MS2 run on grossite CaAl4O7 finished: heat of formation = -3.15 eV/atom [experimental value: formation enthalpy -950.7 kcal/mol, or -3.436 eV/atom (298 K)]
r²SCAN+D4 run on Zn3As2 [P42/nmc] finished: heat of formation = -0.21 eV/atom [experimental value: formation enthalpy -136 kJ/mol]
PBE run on hexagonal Hg3AsS4Br [#186] finished: heat of formation = -0.21 eV/atom
r2SCAN run on Cs2AgInCl6 double perovskite [#225] finished: heat of formation = -1.69 eV/atom
BLYP run on monoclinic K2SiO3 [#14] (remark: it relaxed far from the starting structure) finished: heat of formation = -2.42 eV/atom [experimental value: K2SiO3 (phase not stated): formation enthalpy -357.1 kcal/mol (single crystal, 298 K)]
HSE06 run on C15 LaIr2 finished: heat of formation = -0.79 eV/atom
HSE06+D3 run on CoS2 [Pa-3] finished: heat of formation = -0.60 eV/atom [experimental value: formation enthalpy -140.2 kJ/mol, or -0.4844 eV/atom (cattierite, 298 K)]
PBE run on L12 PdCu3 finished: heat of formation = -0.10 eV/atom